DFT results

formula & symmetry & system & theory & remark & isotropic hyperfine interaction with the ²⁹Si nucleus [MHz] & anisotropic part b of the silicon-29 hyperfine interaction (where A∥ = a + 2b) [MHz] \\
\hline
3C-SiC & F-43m & B on C's site next to B on C's site, 3C polytype, charge -1, spin 1/2, about C2v symmetry, nucleus: Si with 2 C at 1.88 Å and 2 B at 1.96 to 1.97 Å, 1.96 Å from the atom with the most spin & DD-PBE0 on HSE06 geometries & the isotropic part lacks core polarization & 22.6 & -25.1 \\
alpha-quartz SiO₂ & - & interstitial K next to Si-site C (Kᵢ–C_Si), charge 0, spin 1/2, about C1 symmetry, nucleus: Si with 4 O at 1.60 to 1.62 Å, 2.86 Å from the atom with the most spin & HSE06 hybrid DFT & the isotropic part lacks core polarization & -40.6 & -3.22 \\
Si & - & interstitial Li next to Pt on a lattice site (Liᵢ–Pt_Si), charge -1, spin 1, about Cs symmetry, nucleus: Si with 1 Pt at 2.33 Å, 3 Si at 2.34 to 2.35 Å and 1 Li at 2.63 Å, 2.33 Å from the atom with the most spin & HSE06 hybrid DFT & the ground state is unsure; sensitive to the k-mesh; rough, as it's sensitive to the k-mesh; the isotropic part lacks core polarization & -7.23 & -5.46 \\
HfSiO4 & I41/amd & B on Si's site next to Ti on Hf's site, charge 0, spin 1/2, about Cs symmetry, nucleus: Si with 4 O at 1.61 to 1.63 Å, 3.87 Å from the atom with the most spin & PBEsol on HSE06 geometries & a lower, rearranged state exists; the isotropic part lacks core polarization & 1.40 & -0.21 \\
sinoite (Si₂N₂O) & - & antisite O on the N sublattice next to Si-site Al (O_N–Al_Si), charge -1, spin 1/2, about C1 symmetry, nucleus: Si with 1 O at 1.62 Å and 2 N at 1.74 to 1.75 Å, with the most spin & r2SCAN on HSE06 geometries & this charge is never the stable one; the isotropic part lacks core polarization & -934 & -58.7 \\
baddeleyite-type HfO₂ & - & Hf-site Ti next to Hf-site Si (Ti_Hf–Si_Hf), charge +1, spin 1/2, about C1 symmetry, nucleus: Si with 5 O at 1.70 to 1.88 Å, part of the defect, 1.77 Å from the atom with the most spin & HSE06 hybrid DFT & a lower, rearranged state exists; the isotropic part lacks core polarization & 17.2 & -0.53 \\
zinc-blende SiGe & F-43m & Sn on Ge's site next to interstitial H, an ordered alloy, charge 0, spin 1/2, about C3v symmetry, nucleus: Si with 1 H at 1.56 Å, 3 Ge at 2.39 Å and 1 Sn at 2.85 Å, 2.85 Å from the atom with the most spin & PBEsol on HSE06 geometries & this charge is never the stable one; sensitive to the k-mesh; the isotropic part lacks core polarization & -11.0 & -0.65 \\